formula  symmetry  method  conduction-band effective mass [m₀]
ZnCdTe2  P3m1  optB88-vdW  0.06
ScInNb2O8  P2  DFT-PBE  1.87